ordered Mg0.5Cd0.5Se0.75Te0.25 (R3m, No. 160), (11-20) surface, 8.7 Å film by MACE-MPA-0+D3(BJ) (machine-learned potential) → surface energy per unit area 0.46 J m-2